formula, space group, system, theory, strain energy per atom [meV atom⁻¹], σ_uniaxial (tensile > 0) [GPa]
SrZrSe3, Pnma, -0.5% uniaxial strain along [001], DFT (PBEsol), 0.134, -0.325